| Compound | Symmetry | System | Method | Atomic volume [Å³/atom] |
|---|---|---|---|---|
| La<sub>2</sub>OSe<sub>2</sub> | P2<sub>1</sub>/c | biaxially strained by -1.6% in the (001) plane | PET-MAD-S 1.6 (machine-learned potential) | 24 |
| RuCo<sub>2</sub>NiSi<sub>8</sub> | P2/m | - | MACE-MPA-0 (machine-learned potential) | 14 |
| Mn<sub>2</sub>PdZn | P4/mmm | - | PBE | 15 |
| SnSiO4 | C2 | - | PBE | 19 |